* M-phase (P21/c) ZrO2 (001) film with 6 layers of metal ions and vacuum on both sides, 2×1 cell, bare, 1 Be_Zr + 1 V_O per 54 Å² cell, dopants in the second cation layer: r2SCAN+rVV10 (remark: not checked against measurements) incorporation energy per Be dopant from wurtzite BeO, with monoclinic ZrO2 as by-product 1.832 eV per Be, vacuum-level offset of the doped film minus that of the undoped film (dopant-side face relative to the opposite face) -0.04 eV